DFT results

r2SCAN+rVV10 shifted to the HSE06 gap run on monoclinic BiAsSe3 (#11) finished: n(0) = 4.29, ion-clamped dielectric constant = 18.4, 589 nm refractive index = 5.25, Δn (long-wavelength limit) = 1.030, 589 nm birefringence = 1.376, direct absorption edge (α = 1 μm⁻¹) = 1.19 eV
r²SCAN run on hexagonal Sc6AuSb2 (#189) finished: N(EF) = 0.63 per eV per atom
r2SCAN+U+rVV10 run on orthorhombic Rb2CrBrCl3 (#41) finished: average spin moment ms per Cr site including the moments it induces = 4 μ_B
r²SCAN run on orthorhombic YTaO4 (#36) finished: a-axis hole effective mass = 1.6 mₑ, hole mass parallel to the c-axis = 3.4 mₑ, hole mass along the b-axis = 19 mₑ
r²SCAN run on tetragonal Sc2MgGaC (#123) finished: optical absorption per unit volume of a small spherical particle in water between 400 and 700 nm = 16 μm²/μm³, optical absorption per unit volume of a small spherical particle in water between 700 and 1350 nm = 9.1 μm²/μm³
r²SCAN run on Ba2CuF7 (C2/c) finished: bandgap pressure coefficient αP = 5.0 meV/GPa, calculated slope of Eg versus the natural logarithm of volume = -0.24 eV, calculated V(∂Eg^dir/∂V) = -0.24 eV, bulk modulus (K) = 48.1 GPa
r2SCAN+rVV10 run on hexagonal KAuTe (#194) finished: number of 3p electrons per potassium atom in filled states = 6.0, normalized first moment of the occupied K 3p projected density of states about EF = -14.66 eV, number of 5d electrons per gold atom in filled states = 9.8, normalized first moment of the occupied Au 5d projected density of states about EF = -4.41 eV, number of 5s electrons per tellurium atom in filled states = 1.8, normalized first moment of the occupied Te 5s projected density of states about EF = -11.87 eV
r²SCAN run on Nb2VW3Mo6 (Immm) finished: L* value = 81, CIELAB a* = 2, CIE b* = 0.00, chroma C* = 2
r²SCAN run on orthorhombic Cr5Pt3 (#65) finished: unscreened plasma frequency = 4.04 eV, root mean square (RMS) electron velocity on the Fermi surface = 4.21 ×10⁵ m/s, interconnect figure of merit ρλ = 13.8 ×10⁻¹⁶ Ω m², minimum unscreened plasma frequency = 3.91 eV, maximum plasma frequency = 4.20 eV, resistivity–mean free path product along the best axis = 13.1 ×10⁻¹⁶ Ω m²
r²SCAN run on orthorhombic Tm2Ni2In (#65) finished: nickel electric field gradient (Vzz) = 5.70 ×10²¹ V/m², Ni quadrupolar asymmetry parameter ηQ = 0.58, magnitude of CQ(Ni) = 22.3 MHz, highest zero-field quadrupole resonance frequency of the Ni nuclei = 11.8 MHz, indium electric field gradient (Vzz) = -13.9 ×10²¹ V/m², In quadrupolar asymmetry parameter ηQ = 0.23
r²SCAN run on tetragonal SmMn2Si2 (#139) finished: real relative permittivity (n² − k²) at 633 nm = 13, imaginary part of the dielectric function at 633 nm = 17
r²SCAN run on orthorhombic LaGa4Al (#63) finished: C44 = 17.4 GPa, C55 = 36.7 GPa, C66 = 21.2 GPa
r2SCAN+U run on PbUF6 (Cmme) finished: ⟨V_Bader⟩(Pb) = 21.5 Å³, ⟨V_Bader⟩(U) = 15.7 Å³, ⟨V_Bader⟩(F) = 15.0 Å³
r2SCAN+rVV10 run on monoclinic Ba2Ag2SeS2 (#12) finished: calculated energy gap = 1.4 eV
r²SCAN run on tetragonal TbZn12 (#139) finished: Im ε_inter at ħω = 0.5 eV = 59, Im ε_inter at ħω = 0.75 eV = 52, Im ε_inter at ħω = 1 eV = 43, Im ε_inter at ħω = 1.25 eV = 32, Im ε_inter at ħω = 1.5 eV = 30, Im ε_inter at ħω = 2 eV = 35
r2SCAN+rVV10 run on rhombohedral La2PTe (#160) finished: calculated energy gap = 0.0 eV